First-principles data

Q: What does r2SCAN meta-GGA give for V8Cr2Ir (space group C2/m, monoclinic)?
A: The interband ε2 (3 eV) is 28 and the interband ε2 (5 eV) is 9.0.

Task: estimate the r2SCAN meta-GGA result for Zr2MoRu5B2 (space group P4/mbm, tetragonal).
Answer: interband ε2 (0.5 eV) 11, interband ε2 (0.75 eV) 12, interband ε2 (1 eV) 18, interband ε2 (1.25 eV) 28, interband ε2 (1.5 eV) 39 and interband ε2 (2 eV) 34

Q: What does r2SCAN meta-GGA give for YAgGe (space group P-62m, hexagonal)?
A: The interband ε2 (0.5 eV) is 12, the interband ε2 (0.75 eV) is 12, the interband ε2 (1 eV) is 19, the interband ε2 (1.25 eV) is 23, the interband ε2 (1.5 eV) is 22 and the interband ε2 (2 eV) is 18.

Q: What does r2SCAN meta-GGA give for Ca2ZrRh4As3 (space group P-4m2, tetragonal)?
A: The interband ε2 (3 eV) is 14 and the interband ε2 (5 eV) is 7.7.

Task: estimate the r2SCAN meta-GGA result for FeCu5Al2 (space group P4/mmm, tetragonal).
Answer: interband ε2 (3 eV) 10 and interband ε2 (5 eV) 6.7

Q: What does r2SCAN meta-GGA give for Ba8RhPdPt2 (space group Cmmm)?
A: The interband ε2 (3 eV) is 6.5 and the interband ε2 (5 eV) is 3.2.

Task: estimate the r2SCAN meta-GGA result for HoCd3 (space group Cmcm).
Answer: interband ε2 (3 eV) 12 and interband ε2 (5 eV) 5.7

Task: estimate the r2SCAN meta-GGA result for Pd8Ga2Sn (space group Immm).
Answer: interband ε2 (3 eV) 8.8 and interband ε2 (5 eV) 5.5

Q: What does r2SCAN meta-GGA give for NiSi3 (space group P2_1/m, monoclinic)?
A: The interband ε2 (3 eV) is 23 and the interband ε2 (5 eV) is 12.

Task: estimate the r2SCAN meta-GGA result for ScNi2B2 (space group I4/mmm, tetragonal).
Answer: interband ε2 (0.5 eV) 87, interband ε2 (0.75 eV) 67, interband ε2 (1 eV) 46, interband ε2 (1.25 eV) 37, interband ε2 (1.5 eV) 24 and interband ε2 (2 eV) 14

Task: estimate the r2SCAN meta-GGA result for MgPdAg (space group Cm, monoclinic).
Answer: interband ε2 (0.5 eV) 52, interband ε2 (0.75 eV) 39, interband ε2 (1 eV) 29, interband ε2 (1.25 eV) 17, interband ε2 (1.5 eV) 12 and interband ε2 (2 eV) 9.3

Task: estimate the r2SCAN+rVV10 result for SrSnSb (space group P4/nmm, tetragonal).
Answer: interband ε2 (0.5 eV) 3.9, interband ε2 (0.75 eV) 2.6, interband ε2 (1 eV) 3.8, interband ε2 (1.25 eV) 8.2, interband ε2 (1.5 eV) 13 and interband ε2 (2 eV) 10

Q: What does r2SCAN meta-GGA give for CaPt12B6 (space group R-3m, rhombohedral)?
A: The interband ε2 (3 eV) is 11 and the interband ε2 (5 eV) is 6.2.

Q: What does r2SCAN+rVV10 give for Y8Te4SeS3 (space group R-3m, rhombohedral)?
A: The interband ε2 (0.5 eV) is 67, the interband ε2 (0.75 eV) is 37, the interband ε2 (1 eV) is 17, the interband ε2 (1.25 eV) is 10, the interband ε2 (1.5 eV) is 9.0 and the interband ε2 (2 eV) is 13.

Q: What does r2SCAN meta-GGA give for Ag5Au3 (space group Cmmm, orthorhombic)?
A: The interband ε2 (0.5 eV) is 62, the interband ε2 (0.75 eV) is 19, the interband ε2 (1 eV) is 13, the interband ε2 (1.25 eV) is 5.9, the interband ε2 (1.5 eV) is 3.1 and the interband ε2 (2 eV) is 1.3.

Q: What does r2SCAN meta-GGA give for ScTi3 (space group Pmmn, orthorhombic)?
A: The interband ε2 (3 eV) is 15 and the interband ε2 (5 eV) is 5.8.